Calculated properties

Formula & Space group & Case & Functional & Result \\
\hline
orthorhombic ScZrP & Pnma & - & r2SCAN & modulus of rigidity 68 GPa; Young's modulus (Y) 171 GPa \\
tetragonal Ru$_{5}$Ir$_{4}$(100) surface & I4/mmm & - & r2SCAN & WF 4.75 eV \\
Ag8CoSn3Te4S8 & Fmm2 & - & r2SCAN+rVV10 & E$_{f}$ -0.19 eV atom⁻¹ \\
Mn3Ga2O8 & C2/m & - & r2SCAN & elongation ratio of the Wulff shape 1.11; flatness of the equilibrium crystal shape 1.337; proportion of the equilibrium particle surface occupied by the dominant facet type 33 %; surface energy weighted by Wulff facet area fractions 1.11 J/m^2; formation energy of a 5-nanometer particle -1.950 eV atom⁻¹; Wulff shape sphericity Ψ 0.91 \\
triclinic Ca$_{16}$TiGe$_{15}$O$_{48}$ & P$\bar{1}$ & - & r2SCANh & computed bandgap energy 4.07 eV \\
hexagonal Ti$_{3}$Rh$_{2}$Cd$_{3}$ & P$\bar{6}$2m & - & r2SCAN & theoretical density 8.29 g/cm3; decomposition energy (negative if stable) 32 meV per atom; E$_{coh}$ 3.94 eV atom⁻¹; N(E$_{F}$) 0.53 per eV per atom \\
anduoite (RuAs$_{2}$) & - & - & r2SCAN+rVV10 & hydrogenic donor ionization energy E$_{D}$ 12.5 meV; orbit radius of a donor electron in the hydrogenic model 18.0 Å; static dielectric constant for point-charge screening 31.2 \\
stannite-type Cu2ZnGeS4 & - & point defect Fe_Cu & the study of a defect (r2SCAN, against HSE06's band edges) & energy of formation of the defect with the Fermi energy at the gap centre, in the growth limit that favours it 0.63 eV \\